Computed values

With DFT-PBEsol, we obtain for Al randomly substituted for Ir in Ir (Fm-3m) (N_defects/N_sites = 2.9/100) an RMS atomic displacement from lattice sites of 0.01 Å and a largest principal strain against the perfect crystal at equal volume (in any cell, uncertain by up to 2 points) of 0.1 %. With DFT-PBEsol, we obtain for randomly placed O atoms on C sites in TiC (Fm-3m) (2.9 per 100 lattice sites, or 6% of the C sites) an RMS atomic displacement from lattice sites of 0.02 Å and a largest principal strain against the perfect crystal at equal volume (in any cell, uncertain by up to 2 points) of 0.1 %. Calculations on vacancies created by randomly removing Al atoms in Al3Lu (Pm-3m) (c = 5.8/100 per lattice site, or 8% relative to Al sites only) with DFT-PBEsol yield an RMS atomic displacement from lattice sites of 0.09 Å and a largest principal strain against the perfect crystal at equal volume (in any cell, uncertain by up to 2 points) of 0.3 %. With DFT-PBEsol, we obtain for Cl randomly substituted for N in HfN (Fm-3m) (c = 2.9/100 per lattice site, or 6% relative to N sites only) an RMS atomic displacement from lattice sites of 0.10 Å and a largest principal strain against the perfect crystal at equal volume (in any cell, uncertain by up to 2 points) of 0.3 %. Calculations on C atoms dispersed at random in the lattice interstices of NiAl (Pm-3m) (c = 2.8/100 per lattice site, initialized at the position found in a DFT site search) with DFT-PBEsol (remark: the interstitials may not be on their most stable site; many interstitials left their starting site) yield an RMS atomic displacement from lattice sites of 0.14 Å, a largest principal strain against the perfect crystal at equal volume (in any cell, uncertain by up to 2 points) of 1.7 %, an average CN (interstitial–Al) of 2.4 and an average CN (interstitial–Ni) of 3.7. With DFT-PBEsol, we obtain for Si randomly substituted for Ta in TaSi2 (P6222) (c = 12.2/100 per lattice site, or 37% relative to Ta sites only) (remark: the lattice partly rebuilt itself on relaxing) an RMS atomic displacement from lattice sites of 0.45 Å and a largest principal strain against the perfect crystal at equal volume (in any cell, uncertain by up to 2 points) of 1.0 %. With DFT-PBEsol, we obtain for vacancies created by randomly removing Zr atoms in ZrSi (Cmcm) (c = 6.2/100 per lattice site, or 12% relative to Zr sites only) an RMS atomic displacement from lattice sites of 0.06 Å and a largest principal strain against the perfect crystal at equal volume (in any cell, uncertain by up to 2 points) of 1.2 %. With DFT-PBEsol, we obtain for Si randomly substituted for Cu in Cu (Fm-3m) (N_defects/N_sites = 5.8/100) an RMS atomic displacement from lattice sites of 0.03 Å and a largest principal strain against the perfect crystal at equal volume (in any cell, uncertain by up to 2 points) of 0.2 %.